Relaxed structures from a DFT study of an O vacancy holding one H in amorphous In-Si oxide (In:Si = 5:1)

They can include metastable forms and reference structures, such as a clean host or a free molecule. Learned potentials proposed many of the starting structures, and made any amorphous part.

A periodic cell (HIn50O94Si10, charge +1), relaxed in r2SCAN:
155
Lattice="12.6906 0 0 0 12.6906 0 0 0 12.6906" pbc="T T T"
O 1.278 12.026 0.019
O 7.184 11.48 0.337
In 7.748 3.959 0.389
O 11.697 10.377 0.431
O 3.407 1.294 0.457
O 5.979 2.429 0.518
In 1.743 2.779 0.487
In 10.635 8.114 0.513
In 3.403 11.933 0.485
O 9.868 3.522 0.742
O 11.779 6.383 0.723
O 9.005 9.324 0.692
Si 4.36 6.851 0.831
In 7.543 7.869 0.869
O 0.583 4.318 1.25
In 1.197 6.306 1.334
O 3.825 8.315 1.334
Si 2.499 9.206 1.31
In 12.273 12.422 1.332
O 5.889 6.631 1.39
O 6.193 9.451 1.401
O 10.067 12.285 1.361
O 3.319 5.844 1.571
O 0.58 1.497 1.79
In 11.27 4.537 1.887
O 1.213 8.431 1.954
O 2.676 10.651 2
O 8.066 1.154 2.054
O 4.87 12.334 2.135
In 4.478 1.83 2.267
O 7.305 4.357 2.347
Si 9.125 0.031 2.584
O 2.896 3.286 2.56
O 10.705 8.394 2.615
O 8.423 7.077 2.715
In 6.422 11.059 2.676
In 12.402 9.445 3.006
O 12.514 11.435 3.131
In 6.686 6.079 3.448
O 8.273 11.518 3.351
In 7.494 2.653 3.494
O 10.757 5.935 3.524
Si 9.852 7.3 3.491
In 1.307 2.281 3.585
In 3.156 5.119 3.569
O 12.1 3.557 3.69
O 1.335 6.184 3.683
In 3.431 11.584 3.738
O 3.033 0.966 3.837
O 5.014 10.092 3.834
O 10.046 0.441 3.852
O 5.656 1.955 4.024
O 5.083 4.958 4.232
O 9.184 3.328 4.397
O 3.67 7.831 4.373
In 10.871 2.137 4.634
O 6.331 7.931 4.598
Si 4.939 8.756 4.752
O 1.939 10.474 4.793
O 9.524 7.979 4.931
O 12.511 8.598 4.91
O 0.119 1.133 4.979
In 12.463 5.314 4.971
In 1.771 7.901 5.147
In 0.234 11.74 5.173
In 9.112 11.724 5.426
O 1.547 3.924 5.473
In 4.334 1.403 5.649
O 4.301 11.956 5.638
O 7.466 5.802 5.663
O 11.01 10.998 5.787
In 9.014 4.467 6.134
O 7.636 10.424 6.101
O 8.668 0.919 6.198
In 5.667 4.817 6.241
O 10.842 5.461 6.347
In 7.755 8.073 6.255
In 10.951 8.922 6.271
O 4.824 9.333 6.316
O 11.176 2.561 6.637
O 7.254 3.15 6.556
O 0.887 6.524 6.554
O 2.565 1.482 6.727
In 0.642 2.325 6.729
In 2.898 10.606 6.686
O 4.066 6.01 6.83
O 6.096 0.721 6.889
In 5.907 11.262 6.918
Si 7.439 1.595 7.019
O 4.613 3.187 7.068
O 2.4 8.652 7.116
O 1.1 11.644 7.201
In 2.209 5.064 7.293
O 9.395 8.428 7.563
O 6.453 7.71 7.911
In 4.292 7.793 7.908
O 0.361 4.041 8.106
In 10.162 1.816 8.224
O 11.91 9.461 8.166
O 4.05 11.582 8.194
O 9.265 4.037 8.271
In 11.164 5.07 8.381
In 0.893 7.981 8.424
O 10.276 12.43 8.366
In 2.517 0.412 8.475
In 12.16 11.569 8.491
O 0.475 1.155 8.574
O 8.004 1.535 8.613
Si 4.358 3.167 8.687
O 3.128 4.204 8.981
O 6.784 10.929 9.034
O 11.956 6.844 9.111
O 2.693 6.867 9.271
O 3.87 1.775 9.364
In 10.366 8.498 9.44
In 8.601 11.921 9.501
O 5.669 3.559 9.584
In 6.908 8.745 9.629
In 7.735 3.493 9.681
O 4.66 9.094 9.666
In 0.303 2.817 9.88
O 1.441 9.305 9.937
O 10.911 2.541 10.024
O 8.58 7.409 10.101
In 4.838 11.396 10.079
O 9.508 10.233 10.339
O 12.662 11.823 10.532
O 2.632 12.276 10.502
O 10.308 5.469 10.623
In 2.682 5.314 10.841
O 0.676 4.508 10.932
In 3.068 8.324 10.897
O 5.649 0.429 11.049
O 7.678 5.07 11.146
Si 8.909 6.152 11.087
Si 1.216 12.667 11.216
In 12.251 6.226 11.261
O 11.505 8.302 11.292
O 9.011 0.076 11.41
O 1.061 1.583 11.385
In 4.541 2.165 11.475
O 8.16 2.519 11.534
In 0.292 9.868 11.549
O 6.795 9.068 11.67
In 10.2 2.003 11.92
O 4.253 6.784 11.896
O 1.531 6.851 11.944
O 3.252 3.69 11.962
O 4.755 10.702 12.113
In 7.179 0.802 12.449
O 2.23 9.555 12.441
In 9.631 10.971 12.379
H 11.535 1.039 12.563
O 8.997 6.635 12.649
Si 6.221 10.209 12.653

A periodic cell (HIn50O94Si10, charge +1), relaxed in HSE06:
155
Lattice="12.6906 0 0 0 12.6906 0 0 0 12.6906" pbc="T T T"
O 1.29 12.028 0.015
In 7.746 3.931 0.388
O 11.693 10.417 0.386
O 7.128 11.517 0.386
O 3.401 1.286 0.479
O 5.98 2.413 0.483
In 1.73 2.763 0.496
In 10.634 8.113 0.509
In 3.395 11.928 0.505
O 9.87 3.536 0.726
O 11.784 6.386 0.717
O 9.02 9.342 0.689
Si 4.365 6.864 0.827
In 7.55 7.9 0.881
O 0.579 4.317 1.232
In 1.198 6.298 1.309
O 3.816 8.315 1.34
Si 2.489 9.197 1.315
In 12.283 12.391 1.344
O 5.891 6.657 1.392
O 6.191 9.458 1.398
O 10.072 12.302 1.371
O 3.322 5.847 1.552
O 0.581 1.47 1.793
In 11.273 4.538 1.871
O 1.208 8.415 1.957
O 2.676 10.639 2.006
O 8.084 1.186 2.073
O 4.846 12.328 2.155
In 4.459 1.808 2.286
O 7.295 4.357 2.338
Si 9.13 0.053 2.59
O 2.881 3.268 2.564
O 10.717 8.389 2.612
O 8.421 7.089 2.722
In 6.422 11.079 2.656
In 12.422 9.399 3.058
O 12.5 11.386 3.128
O 8.26 11.548 3.348
In 6.687 6.092 3.44
In 7.491 2.666 3.494
In 3.169 5.103 3.52
O 10.762 5.933 3.497
Si 9.859 7.295 3.487
In 1.301 2.255 3.586
O 12.091 3.54 3.669
O 1.361 6.156 3.697
O 3.038 0.961 3.846
In 3.436 11.576 3.755
O 10.048 0.446 3.863
O 5.052 10.119 3.859
O 5.646 1.984 4.015
O 5.073 5.003 4.222
O 9.173 3.31 4.42
O 3.661 7.891 4.383
In 10.871 2.141 4.641
O 6.322 7.933 4.628
Si 4.944 8.783 4.772
O 1.933 10.521 4.806
O 9.537 7.966 4.931
O 12.541 8.575 4.947
O 0.125 1.123 4.97
In 12.48 5.275 4.954
In 1.791 7.854 5.187
In 0.21 11.738 5.167
In 9.098 11.719 5.411
O 1.51 3.884 5.489
In 4.339 1.4 5.649
O 7.455 5.797 5.666
O 4.295 11.96 5.656
O 10.985 10.973 5.752
In 8.994 4.465 6.135
O 7.635 10.43 6.12
O 8.655 0.888 6.217
In 5.651 4.841 6.228
O 10.856 5.395 6.305
In 7.755 8.082 6.264
In 10.952 8.923 6.272
O 4.814 9.353 6.335
O 7.252 3.142 6.536
O 11.191 2.48 6.649
O 0.901 6.494 6.568
O 2.582 1.475 6.738
In 0.645 2.281 6.742
In 2.868 10.631 6.699
O 4.047 6.019 6.827
O 6.093 0.725 6.894
In 5.901 11.268 6.917
Si 7.437 1.598 7.019
O 4.597 3.213 7.032
O 2.39 8.668 7.128
O 1.062 11.655 7.186
In 2.209 5.02 7.266
O 9.41 8.4 7.554
O 6.437 7.726 7.909
In 4.276 7.795 7.907
O 0.353 4.015 8.101
In 10.146 1.8 8.229
O 11.908 9.451 8.165
O 4.04 11.585 8.212
O 9.29 4.059 8.262
In 11.193 5.073 8.332
In 0.898 7.971 8.434
O 10.296 12.421 8.393
In 2.574 0.464 8.506
In 12.172 11.549 8.505
O 0.542 1.167 8.606
O 8.009 1.57 8.605
Si 4.401 3.221 8.662
O 3.144 4.224 8.964
O 6.796 10.915 9.044
O 11.95 6.84 9.095
O 2.7 6.88 9.285
O 3.947 1.831 9.365
In 10.366 8.479 9.438
O 5.73 3.68 9.466
In 8.632 11.86 9.501
In 6.868 8.723 9.641
In 7.763 3.522 9.671
O 4.65 9.089 9.678
In 0.278 2.814 9.886
O 1.434 9.288 9.947
O 10.899 2.513 10.023
O 8.559 7.416 10.107
In 4.85 11.374 10.079
O 9.585 10.228 10.348
O 12.689 11.819 10.525
O 2.645 12.333 10.511
O 10.304 5.499 10.633
In 2.665 5.3 10.825
O 0.661 4.521 10.889
In 3.056 8.311 10.903
O 5.618 0.417 11.043
Si 8.907 6.169 11.099
O 7.701 5.063 11.174
Si 1.219 12.682 11.218
In 12.242 6.223 11.255
O 11.514 8.291 11.298
O 8.975 0.039 11.403
O 1.033 1.591 11.405
In 4.501 2.133 11.495
O 8.169 2.512 11.517
In 0.288 9.869 11.539
O 6.81 9.126 11.663
In 10.191 2.005 11.92
O 3.22 3.668 11.941
O 1.531 6.822 11.935
O 4.256 6.799 11.898
O 4.737 10.71 12.12
In 7.165 0.798 12.396
O 2.207 9.53 12.448
In 9.664 10.979 12.383
H 11.511 1.04 12.556
O 8.991 6.679 12.649
Si 6.207 10.232 12.66

A periodic cell (In50O95Si10), relaxed in r2SCAN:
155
Lattice="12.6906 0 0 0 12.6906 0 0 0 12.6906" pbc="T T T"
In 9.825 11.092 0.16
In 6.785 0.768 0.267
O 9.055 9.267 0.263
In 3.65 12.294 0.348
In 1.522 3.012 0.387
In 10.508 7.869 0.41
In 7.926 3.747 0.493
O 10.045 3.413 0.649
O 11.925 10.572 0.577
O 3.271 1.684 0.689
In 7.439 8.031 0.664
O 5.931 2.71 0.753
O 11.747 6.273 0.756
Si 4.35 7.044 0.879
O 6.375 9.898 1.121
O 10.442 0.403 1.215
O 5.901 6.784 1.334
Si 2.619 9.413 1.313
In 12.633 12.543 1.348
O 3.976 8.559 1.379
In 1.255 6.375 1.479
O 0.681 4.402 1.649
O 3.373 6.056 1.714
O 5.393 12.569 1.73
O 0.677 1.673 1.854
O 2.853 10.923 1.896
In 11.252 4.5 1.967
O 1.376 8.591 2.017
O 8.548 11.555 2.011
O 8.076 1.419 2.065
Si 9.234 0.307 2.32
O 7.54 4.431 2.36
O 10.695 8.498 2.446
In 4.345 2.038 2.485
O 8.454 7.279 2.544
In 12.389 9.543 2.828
In 6.598 11.101 2.82
O 3.017 3.518 3.196
O 12.605 11.518 3.17
In 6.847 6.143 3.343
Si 9.845 7.438 3.396
O 10.732 6.061 3.474
In 1.273 2.527 3.685
In 7.336 2.853 3.697
O 11.992 3.552 3.748
O 4.973 10.098 3.743
O 9.893 0.284 3.801
O 1.339 6.287 3.78
O 3.093 0.856 3.897
In 3.362 5.472 3.93
In 3.391 11.506 3.905
O 5.623 1.863 4.116
O 9.245 3.245 4.243
O 5.367 4.923 4.182
O 3.661 7.792 4.304
O 6.349 7.923 4.498
In 10.825 2.007 4.58
Si 4.953 8.72 4.661
O 9.499 8.154 4.819
O 12.476 8.706 4.779
O 7.367 11.189 4.812
O 1.983 10.389 4.945
O 0.059 1.112 4.969
In 12.437 5.381 4.958
In 1.713 7.983 5.164
In 0.282 11.694 5.218
O 7.741 5.673 5.372
In 9.245 11.694 5.41
O 1.248 3.917 5.613
In 4.326 1.357 5.816
O 11.054 10.919 5.944
O 4.24 11.864 5.953
In 9.143 4.269 6.087
O 4.805 9.239 6.225
O 8.831 0.822 6.301
O 7.339 2.998 6.254
In 5.765 4.895 6.255
O 10.865 5.406 6.296
O 3.662 5.743 6.278
In 7.824 7.592 6.309
In 11.01 8.688 6.258
O 10.914 2.612 6.587
O 0.746 6.589 6.6
In 0.385 2.367 6.74
In 6.185 11.024 6.651
O 6.2 0.581 6.755
O 2.404 1.589 6.762
Si 7.492 1.517 6.935
In 2.941 10.525 6.979
O 2.42 8.557 7.13
O 4.87 3.158 7.154
O 1.034 11.593 7.238
O 7.402 9.4 7.284
In 2.054 4.953 7.42
O 6.17 6.593 7.438
O 9.706 7.648 7.5
In 4.257 7.447 7.621
In 10.202 1.497 8.174
O 11.901 9.268 8.208
O 0.205 3.973 8.313
O 9.103 4.184 8.266
In 2.177 0.438 8.439
O 12.517 1.064 8.367
In 10.99 5.144 8.355
In 11.971 11.382 8.381
O 10.057 12.131 8.394
O 7.951 1.57 8.548
In 0.922 7.826 8.473
Si 4.429 2.954 8.718
O 4.127 1.363 8.947
O 3.357 11.421 8.872
O 6.615 11.378 8.936
O 3.124 3.872 9.03
O 2.635 6.493 8.96
O 4.913 8.633 9.245
O 12.066 6.65 9.314
In 10.315 8.246 9.434
In 7.054 8.803 9.361
In 7.866 3.259 9.785
O 8.917 9.73 9.846
In 8.524 11.727 9.793
In 5.009 12.302 9.781
In 12.681 2.615 9.93
O 5.612 3.284 9.851
O 10.545 2.437 10.028
O 8.386 7.103 9.954
O 1.669 9.043 9.983
O 1.621 1.129 10.366
O 0.107 11.532 10.386
O 10.262 5.412 10.67
In 2.82 5.604 10.827
In 3.591 8.918 10.822
Si 8.79 5.993 11.049
Si 0.722 0.091 11.246
O 7.724 4.754 11.237
O 11.469 8.354 11.299
O 9.738 12.423 11.321
In 12.223 5.874 11.363
O 0.37 3.895 11.455
O 6.568 8.946 11.496
In 0.383 9.687 11.513
O 5.02 0.66 11.578
O 8.057 2.078 11.739
In 4.627 2.705 11.796
O 4.655 10.715 11.751
O 4.136 7.042 11.929
O 7.177 11.611 11.908
O 12.3 1.034 11.968
In 10.215 1.709 12.002
O 3.146 4.027 12.049
O 1.377 6.595 12
Si 6.206 10.337 12.244
O 2.254 9.533 12.441
O 1.58 12.167 12.476
O 8.829 6.588 12.574

A periodic cell (HIn50O94Si10, charge -1), relaxed in r2SCAN:
155
Lattice="12.6906 0 0 0 12.6906 0 0 0 12.6906" pbc="T T T"
O 7.449 11.711 0.035
In 3.048 11.987 0.025
O 9.047 6.85 0.119
Si 6.373 10.485 0.092
O 11.678 10.582 0.137
In 7.808 3.587 0.532
In 10.746 8.273 0.514
O 3.368 1.251 0.693
In 1.581 2.765 0.724
O 11.887 6.526 0.741
O 9.146 9.497 0.685
O 9.929 3.662 0.885
Si 4.399 6.967 0.899
In 7.584 8.125 0.943
O 10.131 0.01 1.139
O 3.798 8.488 1.139
Si 2.482 9.406 1.187
In 12.255 12.453 1.26
In 1.265 6.409 1.444
O 0.615 4.455 1.486
O 5.908 6.896 1.493
O 6.471 9.856 1.589
O 3.387 5.973 1.685
O 1.232 8.587 1.83
O 2.623 10.889 1.821
O 0.535 1.438 2.024
In 11.3 4.688 2.013
O 8.2 1.514 2.24
O 7.069 4.232 2.335
Si 9.28 0.332 2.513
O 2.877 3.244 2.524
In 4.264 1.614 2.588
O 5.028 12.347 2.632
O 8.416 7.178 2.708
O 10.778 8.535 2.657
O 12.476 11.334 2.997
O 8.556 11.707 3.181
In 12.603 9.341 3.284
In 6.574 11.102 3.298
In 6.721 6.068 3.394
O 10.738 6.089 3.514
Si 9.834 7.448 3.456
O 10.348 0.615 3.739
In 3.199 5.057 3.663
O 1.373 6.3 3.703
In 3.396 11.474 3.735
In 1.27 2.451 3.786
In 7.402 2.723 3.808
O 4.878 9.944 3.844
O 12.158 3.767 3.898
O 2.801 0.89 4.082
O 5.472 2.078 4.205
O 9.207 3.618 4.293
O 5.157 5.029 4.272
O 3.733 7.657 4.417
O 6.374 7.928 4.649
In 10.801 2.357 4.722
O 1.804 10.277 4.669
Si 4.934 8.66 4.815
In 12.405 5.674 4.944
O 9.438 8.064 4.9
In 0.155 11.898 4.938
O 12.491 8.185 5.007
O 0.021 1.305 5.167
O 2.196 3.868 5.191
In 1.907 7.85 5.282
O 7.29 10.871 5.39
In 9.162 11.842 5.389
O 7.528 5.812 5.622
O 11.035 10.87 5.668
O 4.093 11.911 5.729
O 8.431 1.083 5.752
In 4.179 1.415 5.787
O 7.152 3.21 6.226
In 9.099 4.531 6.178
In 10.877 8.75 6.245
In 5.725 4.876 6.291
In 7.689 7.805 6.345
O 10.904 5.727 6.372
O 4.817 9.241 6.365
O 1.083 6.349 6.633
O 10.688 2.911 6.745
Si 7.373 1.698 6.831
In 2.662 10.71 6.79
In 5.793 11.243 6.808
O 6.033 0.776 6.915
O 4.097 6.029 6.866
O 0.866 11.722 6.898
O 4.472 3.253 7.032
In 0.562 1.814 7.129
In 2.415 4.742 7.111
O 2.575 1.404 7.188
O 2.371 8.697 7.194
O 9.251 8.47 7.538
O 9.668 12.092 7.724
O 0.644 3.753 7.94
In 4.355 7.784 7.994
In 11.768 11.359 7.982
O 6.472 7.526 8.068
O 11.852 9.227 8.094
O 11.948 0.722 8.218
In 11.28 4.736 8.209
In 10.133 1.598 8.325
O 8.056 1.892 8.34
O 9.116 4.72 8.286
O 3.911 11.5 8.345
In 0.918 7.716 8.411
O 6.708 10.426 8.523
Si 4.638 3.445 8.659
O 5.988 4.295 8.889
In 3.098 0.641 8.994
O 3.26 4.212 9.084
O 11.911 6.593 9.12
In 8.341 11.581 9.234
O 2.842 6.862 9.355
In 10.313 8.249 9.381
O 4.645 2.071 9.517
O 11.145 3.061 9.599
In 7.859 3.821 9.621
In 7.139 8.62 9.746
O 4.721 9.013 9.827
O 1.278 1.316 9.944
O 1.421 9.066 9.905
O 0.056 11.555 9.954
In 5.091 11.122 10.063
O 6.602 12.544 10.068
In 0.708 3.437 10.176
O 8.657 7.101 10.18
O 9.061 9.824 10.164
Si 0.271 0.287 10.754
O 9.365 12.604 10.82
O 3.704 0.043 10.883
In 2.942 5.377 10.912
In 3.081 8.325 10.941
H 11.602 0.755 11.014
O 10.354 5.283 11.147
O 11.518 8.266 11.213
O 8.637 2.606 11.252
In 12.354 6.22 11.26
In 0.211 9.929 11.279
Si 8.938 6.07 11.408
O 7.696 5.011 11.495
In 7.561 0.808 11.601
In 4.385 2.015 11.658
In 10.646 3.143 11.671
O 2.9 3.498 11.83
O 6.763 9.179 11.831
O 12.64 2.689 12.027
O 4.33 6.728 11.965
O 1.636 6.766 11.986
O 0.951 12.527 12.209
O 2.194 9.825 12.308
O 4.902 10.934 12.271
In 9.583 11.121 12.26
O 6.253 2.216 12.517

A periodic cell (HIn50O94Si10, charge -1), relaxed in HSE06:
155
Lattice="12.6906 0 0 0 12.6906 0 0 0 12.6906" pbc="T T T"
In 3.075 12.011 0.037
O 8.998 6.837 0.091
Si 6.38 10.493 0.085
O 7.444 11.729 0.076
O 11.694 10.602 0.168
In 7.806 3.607 0.512
In 10.692 8.21 0.458
O 9.136 9.471 0.642
O 3.404 1.267 0.719
In 1.585 2.792 0.728
O 11.88 6.519 0.704
O 9.92 3.676 0.868
Si 4.374 6.975 0.889
In 7.558 8.122 0.932
O 3.789 8.495 1.141
O 10.175 0.029 1.192
Si 2.483 9.424 1.177
In 12.302 12.463 1.283
In 1.249 6.429 1.417
O 0.617 4.477 1.474
O 5.885 6.893 1.476
O 6.476 9.856 1.58
O 3.361 5.994 1.684
O 1.229 8.608 1.819
O 2.647 10.9 1.817
O 0.577 1.442 2.026
In 11.309 4.679 1.986
O 8.212 1.509 2.259
O 7.078 4.23 2.326
Si 9.285 0.337 2.542
In 4.254 1.619 2.623
O 2.864 3.25 2.555
O 10.735 8.495 2.597
O 8.397 7.148 2.692
O 5.037 12.357 2.682
O 12.489 11.335 3.015
In 12.52 9.338 3.19
O 8.559 11.699 3.161
In 6.578 11.096 3.288
In 6.692 6.061 3.374
Si 9.824 7.407 3.432
O 10.753 6.068 3.483
In 3.156 5.08 3.657
O 1.344 6.335 3.683
O 10.325 0.607 3.785
In 1.284 2.433 3.801
In 7.402 2.724 3.792
In 3.423 11.47 3.757
O 12.155 3.729 3.86
O 4.902 9.936 3.861
O 2.835 0.904 4.12
O 5.481 2.096 4.216
O 9.202 3.576 4.315
O 5.117 5.05 4.252
O 3.705 7.683 4.455
In 10.821 2.35 4.726
O 6.356 7.895 4.671
O 1.857 10.346 4.711
Si 4.93 8.655 4.837
In 12.45 5.607 4.923
O 9.451 8.03 4.872
O 12.49 8.298 4.966
In 0.166 11.856 4.968
O 0.045 1.278 5.169
O 2.099 3.956 5.189
In 1.868 7.919 5.269
O 7.301 10.897 5.366
In 9.16 11.855 5.363
O 7.516 5.769 5.615
O 11 10.896 5.658
O 8.449 1.06 5.798
In 4.213 1.386 5.818
O 4.125 11.905 5.759
O 7.152 3.192 6.237
In 9.098 4.503 6.174
In 10.865 8.802 6.203
In 5.704 4.84 6.252
O 10.94 5.632 6.322
In 7.691 7.74 6.344
O 4.832 9.24 6.381
O 1.076 6.396 6.612
O 10.707 2.873 6.736
In 2.67 10.735 6.817
In 5.823 11.227 6.795
O 6.049 0.766 6.935
Si 7.385 1.689 6.85
O 4.12 6.012 6.889
O 0.844 11.679 6.92
O 4.463 3.243 7.03
In 0.58 1.816 7.122
In 2.402 4.79 7.119
O 2.579 1.373 7.196
O 2.369 8.72 7.192
O 9.277 8.388 7.48
O 9.706 12.098 7.806
O 0.654 3.753 7.925
In 4.355 7.783 7.992
In 11.78 11.371 8.036
O 6.471 7.551 8.068
O 11.827 9.239 8.071
O 11.987 0.736 8.233
In 11.295 4.726 8.186
In 10.158 1.583 8.305
O 8.081 1.891 8.349
O 9.137 4.693 8.269
In 0.906 7.744 8.393
O 3.865 11.522 8.39
O 6.692 10.458 8.522
Si 4.637 3.457 8.655
O 6.003 4.272 8.881
In 3.094 0.666 9.027
O 3.271 4.24 9.075
O 11.907 6.594 9.092
O 2.828 6.873 9.344
In 10.303 8.223 9.338
In 8.355 11.561 9.274
O 4.624 2.097 9.533
O 11.15 3.066 9.59
In 7.872 3.796 9.596
In 7.144 8.627 9.732
O 4.698 9.026 9.821
O 1.375 9.041 9.928
O 1.286 1.329 9.98
O 0.068 11.561 9.994
O 9.013 9.752 10.066
In 5.091 11.132 10.056
O 6.625 12.524 10.095
In 0.668 3.44 10.178
O 8.653 7.074 10.152
Si 0.285 0.297 10.785
O 3.728 0.08 10.911
In 2.915 5.378 10.9
In 3.062 8.33 10.921
O 9.362 12.542 10.891
H 11.609 0.753 11.036
O 10.358 5.288 11.149
O 8.657 2.587 11.229
In 12.357 6.228 11.223
O 11.498 8.272 11.192
In 0.195 9.928 11.303
Si 8.929 6.055 11.378
O 7.705 4.981 11.467
In 7.569 0.804 11.608
In 4.395 2.043 11.678
In 10.642 3.154 11.66
O 6.764 9.194 11.822
O 2.932 3.526 11.87
O 12.626 2.683 12.039
O 4.295 6.737 11.961
O 1.619 6.768 11.972
O 0.972 12.54 12.234
O 2.195 9.832 12.301
O 4.913 10.946 12.265
In 9.604 11.174 12.395
O 6.279 2.233 12.493

A periodic cell (In50O95Si10), relaxed in r2SCAN:
155
Lattice="12.6906 0 0 0 12.6906 0 0 0 12.6906" pbc="T T T"
O 7.426 11.628 0.045
O 9.034 6.771 0.108
Si 6.393 10.37 0.068
In 3.22 11.954 0.148
O 11.673 10.519 0.306
In 7.767 3.587 0.48
In 10.687 8.252 0.527
O 3.406 1.281 0.74
O 9.079 9.45 0.674
In 1.821 2.882 0.773
O 9.946 3.591 0.81
O 11.827 6.522 0.797
Si 4.36 6.934 0.868
In 7.564 8.014 0.942
O 10.119 0.024 1.061
O 0.538 4.413 1.232
O 3.798 8.437 1.245
Si 2.484 9.352 1.248
In 12.235 12.477 1.339
In 1.217 6.388 1.419
O 5.869 6.808 1.472
O 6.442 9.737 1.565
O 3.336 5.934 1.654
O 0.568 1.535 1.864
O 1.226 8.548 1.911
O 2.624 10.838 1.871
In 11.255 4.674 1.983
O 8.15 1.559 2.121
O 7.035 4.242 2.29
Si 9.193 0.348 2.367
O 4.953 12.294 2.546
In 4.283 1.608 2.623
O 2.872 3.308 2.69
O 8.407 7.095 2.736
O 10.673 8.505 2.664
O 8.438 11.721 2.993
O 12.562 11.389 3.055
In 12.451 9.383 3.169
In 6.488 11.03 3.218
In 6.686 6.04 3.411
O 10.773 6.041 3.54
Si 9.825 7.368 3.5
O 10.248 0.568 3.618
In 1.22 2.375 3.717
In 7.369 2.749 3.742
O 12.104 3.659 3.738
In 3.232 5.213 3.663
O 1.349 6.199 3.706
O 4.819 9.881 3.832
In 3.377 11.471 3.764
O 2.816 0.911 4.108
O 5.518 1.981 4.209
O 9.198 3.576 4.205
O 5.133 4.957 4.322
O 3.671 7.601 4.473
In 10.756 2.269 4.616
O 6.329 7.864 4.663
Si 4.898 8.614 4.826
O 1.871 10.331 4.786
O 9.444 7.998 4.945
In 12.51 5.407 5.005
O 12.473 8.384 4.975
O 12.656 1.189 5.061
In 0.154 11.774 5.07
In 9.138 11.806 5.085
In 1.811 7.954 5.271
O 7.282 10.856 5.27
O 1.606 3.776 5.477
O 10.93 10.882 5.532
O 7.527 5.754 5.598
O 4.162 11.901 5.729
In 4.228 1.36 5.838
O 8.597 0.977 5.859
In 9.147 4.497 6.092
O 7.203 3.13 6.153
O 10.937 5.678 6.328
In 7.724 7.739 6.348
In 10.866 8.868 6.261
In 5.761 4.829 6.359
O 4.819 9.231 6.363
O 10.765 2.911 6.601
O 1.025 6.458 6.622
Si 7.455 1.648 6.818
In 0.684 2.15 6.781
In 2.728 10.708 6.829
In 5.87 11.205 6.784
O 6.118 0.727 6.901
O 4.108 6.003 6.899
O 4.426 3.224 6.985
O 0.866 11.615 7.018
O 2.564 1.334 7.211
O 2.392 8.701 7.218
In 2.335 4.928 7.255
O 9.265 8.475 7.559
O 0.524 3.931 7.989
O 6.477 7.512 8.047
In 4.341 7.78 7.995
O 9.972 12.188 7.983
In 10.253 1.601 8.142
O 11.848 9.354 8.137
O 9.062 4.759 8.198
O 12.315 1.101 8.29
O 8.136 1.894 8.314
In 11.191 4.913 8.266
In 11.954 11.55 8.285
O 3.98 11.497 8.354
In 0.877 7.863 8.45
O 6.811 10.438 8.501
Si 4.595 3.427 8.616
O 5.978 4.269 8.745
In 3.151 0.601 9.022
O 3.219 4.167 9.086
O 11.905 6.685 9.175
O 2.674 6.828 9.34
In 8.423 11.642 9.276
In 10.347 8.347 9.41
O 4.663 2.069 9.497
O 10.922 3.112 9.543
In 7.849 3.782 9.538
In 0.34 2.821 9.747
In 7.182 8.608 9.706
O 4.696 8.98 9.788
O 1.427 9.269 9.914
In 5.142 11.081 10.066
O 6.638 12.526 10.073
O 8.714 7.123 10.163
O 9.08 9.868 10.208
O 1.534 1.185 10.269
O 12.45 11.772 10.33
O 3.822 0.01 10.947
O 0.647 4.468 10.913
In 2.668 5.28 10.901
In 3.039 8.292 10.93
O 9.379 12.629 10.93
Si 0.406 0.354 11.132
O 10.346 5.24 11.118
O 8.517 2.596 11.226
In 12.271 6.237 11.326
O 11.521 8.324 11.262
O 7.675 5.007 11.408
Si 8.934 6.046 11.362
In 0.249 9.958 11.435
O 12.112 1.557 11.616
In 4.431 1.997 11.644
In 10.524 3.007 11.608
In 7.543 0.756 11.666
O 6.78 9.082 11.794
O 4.225 6.736 11.947
O 3.147 3.58 12.002
O 1.543 6.851 11.993
O 4.913 10.795 12.254
In 9.591 11.072 12.268
O 2.221 9.741 12.368
O 1.08 12.337 12.436
O 6.244 2.152 12.593
